Computed values

Ag3CuTl4Te8 [P-4, #81] by PET-OMat-S+D3(BJ) (machine-learned potential) (remark: without LO-TO splitting) → highest phonon wavenumber at q = 0 (without LO–TO splitting) 169 1/cm
Ga4Al3InAs6Sb2 [Cm, #8], +2.4% uniaxial strain along [100] by r²SCAN → direction-averaged hole mass mh (harmonic mean) 0.157 m0, ΔE vs. the undeformed cell 4.511 meV per atom, σ (uniaxial, tension positive) 2.452 GPa
HfMo3Ti2N6 [P3m1] by MACE-MPA-0 (machine-learned potential) (remark: without LO-TO splitting) → highest phonon wavenumber at q = 0 (without LO–TO splitting) 530 1/cm
Nb3VSe10 [Pm, #6], +1% biaxial strain in the (001) plane by HSE06+D3(BJ) → computed energy gap 0.41 eV
YB6 [Pm-3m, #221], +2% uniaxial strain along [111] by r²SCAN → average DOS within approximately ±0.2 eV of the Fermi level 0.117 states/eV per atom, ΔE vs. the undeformed cell 1.289 meV per atom, σ (uniaxial, tension positive) 2.044 GPa
MoPt5Cu4 [P4/mmm, #123] by SevenNet-0 (machine-learned potential) → G_VRH 54.73 GPa, polycrystalline Young's modulus (Hill) 151.2 GPa, C11 307.8 GPa, C12 187.0 GPa, C13 173.1 GPa, C33 245.8 GPa
Fe2Pd3Pt2Ni [Amm2, #38] by LDA → net magnetic moment μ 0.92 μB per atom
Cs2SnF6 [Fm-3m, #225] by LDA → C44 9.20 GPa, Poisson's ratio (Voigt–Reuss–Hill average) 0.368, longitudinal wave speed cL in a polycrystal 2.875 km s⁻¹, transverse wave speed cT in a polycrystalline solid 1.313 km s⁻¹, θD from elastic constants 169.3 K
Ni3AuSn2 [P6/mmm, #191] by r²SCAN+rVV10 (remark: doubtful) → average DOS within approximately ±0.2 eV of the Fermi level 0.580 states/eV per atom
NpNi2 [R-3m, #166] by HSE06 → average DOS within approximately ±0.4 eV of the Fermi level 0.403 states/eV per atom, highest spin moment of any atom 3.435 μ_B
Y5As4Te [Immm] by PET-OMat-S (machine-learned potential) → volume 25.7 Å3/atom
Hf2Cr2AlC3 [P63/mmc, #194] by EV93 → average DOS within approximately ±0.4 eV of the Fermi level 0.426 states/eV per atom, DOS spin polarization near EF 37.78 %, highest spin moment of any atom 1.888 μ_B